Calculated properties

transition-state theory on ωB97M-V//r²SCAN+rVV10 gives the reaction Ge2H6(g) → GeH3* + GeH3* (dissociative adsorption) at the two atoms of one dimer (bare Si and bare Si) on H-precovered Si₀.₅Ge₀.₅(001)-(2×1), reaction site excepted (surface supercell of 2.46 nm²) (remark: r2SCAN+rVV10 missed its lab check on barriers; a lower path may exist; one random arrangement of the alloy) a common logarithm of the barrier-crossing frequency per free site, in s⁻¹, from the gas at 1 Torr and 400 °C of 0.8, a common logarithm of the barrier-crossing frequency per free site, in s⁻¹, from the gas at 1 Torr and 600 °C of 1.0, a common logarithm of the barrier-crossing frequency per free site, in s⁻¹, from the gas at 1 Torr and 800 °C of 1.2, a common logarithm of the barrier-crossing frequency per free site, in s⁻¹, from the gas at 1 Torr and 1000 °C of 1.3, a log10 k (s⁻¹) for barrier crossing from the adsorbed state, 400 °C of 7.5 and a log10 k (s⁻¹) for barrier crossing from the adsorbed state, 600 °C of 8.6. transition-state theory on RPBE//r²SCAN+rVV10 predicts that the etch step (*Ge)2(*GeH)SiF + HF(g) → (*Ge)2SiF2 + *GeH2 (HF breaking the Si-Ge dimer bond; Ge in place of three of the site's Si neighbours) on dimer-reconstructed Si(100)-(2×1) surface with each dimer atom capped by one H (cell area 1.18 nm²) (remark: r2SCAN+rVV10 missed its lab check on barriers) has a log10 of the gas-surface reaction rate per open site in s⁻¹ at 1 Torr and 25 °C, gas phase as the initial state of -18.9, a log10 of the gas-surface reaction rate per open site in s⁻¹ at 1 Torr and 250 °C, gas phase as the initial state of -9.4 and a log10 of the gas-surface reaction rate per open site in s⁻¹ at 1 Torr and 600 °C, gas phase as the initial state of -4.3. transition-state theory on ωB97M-V//r²SCAN+rVV10 with a CCSD(T) cluster correction gives the reaction O-AlMe2* + NH3 → O-AlMe(NH2)* + CH4 (co-reactant's ligand exchange; following O-H* + AlMe3 → O-AlMe2* + CH4; the grafted Al is bonded to one O and one OH of the surface) on α-cristobalite SiO₂(101) with 4.9 Q3 silanols (single Si-OH) per nm² (surface supercell of 1.63 nm²) (remark: r2SCAN+rVV10 missed its lab check on barriers) a common logarithm of the barrier-crossing frequency per free site, in s⁻¹, from the gas at 1 Torr and 300 °C of 1.4, a common logarithm of the barrier-crossing frequency per free site, in s⁻¹, from the gas at 1 Torr and 400 °C of 1.5, a log10 k (s⁻¹) for barrier crossing from the adsorbed state, 100 °C of -1.9, a log10 k (s⁻¹) for barrier crossing from the adsorbed state, 200 °C of 0.9, a log10 k (s⁻¹) for barrier crossing from the adsorbed state, 300 °C of 2.7 and a log10 k (s⁻¹) for barrier crossing from the adsorbed state, 400 °C of 4.0. transition-state theory on HSE06-D3(BJ)//r²SCAN+rVV10 gives the etch step (*N)3Si(NH2) + H2O(g) → (*N)2Si(NH2)(OH) + *NH (H2O breaking the Si-N back bond) on amorphous Si₃N₄ substrate covered with NH₂ at 4.3 per nm² and NH at 4.3 per nm² (Si site with initial Si-N bond lengths of 1.73, 1.73, 1.79 and 1.79 Å, cleavage of the 1.79 Å bond, 1.16 nm² surface cell) (remark: r2SCAN+rVV10 missed its lab check on barriers; its edge-sharing tetrahedra may be unusually reactive; one patch of a glass that a learned potential made; one site of one small amorphous model; the surface is metastable, as it has a lower form) a log10 of the elementary-step rate per free surface site in s⁻¹ from the gas at p = 1 Torr and T = 25 °C of -3.7, a log10 of the elementary-step rate per free surface site in s⁻¹ from the gas at p = 1 Torr and T = 250 °C of -1.6, a log10 of the elementary-step rate per free surface site in s⁻¹ from the gas at p = 1 Torr and T = 600 °C of -0.4, a log₁₀ of the surface reaction rate constant k (s⁻¹) from the adsorbed state at 25 °C of -3.2, a log₁₀ of the surface reaction rate constant k (s⁻¹) from the adsorbed state at 250 °C of 3.3 and a log₁₀ of the surface reaction rate constant k (s⁻¹) from the adsorbed state at 600 °C of 6.8.